DFT (r2SCAN) predicts that LaIrSn intermetallic in No. 189 has an energy cost of separating out lanthanum as the elemental solid of 1.9 eV per La atom.